Calculated properties

Within TASK, a W dopant on a vanadium site (W(V)) in VAl2B2O7 in R32 (1 in every 4 substituted) is found to have a total spin magnetic moment of the cell of 11 μB and a largest atomic spin magnetic moment of 2.747 μB.
Nb substituting for Si in high-pressure clinoenstatite (MgSiO3) in C2/c (1 in 8) was studied in PBEsol, where its total spin magnetic moment of the cell equals 1 μB.
Si substituting for P in chalcopyrite CdGeP2 in I-42d (1 in 16) was studied in r²SCAN+rVV10, where its total spin magnetic moment of the cell equals 1 μB and its largest atomic spin magnetic moment equals 0.239 μB.
A Sn dopant on a Bi site (Sn(Bi)) in RbK2BiI6 in R3 (1 in every 4 substituted) was studied in r²SCAN+rVV10, where its total spin magnetic moment of the cell equals 1 μB and its largest atomic spin magnetic moment equals 0.218 μB.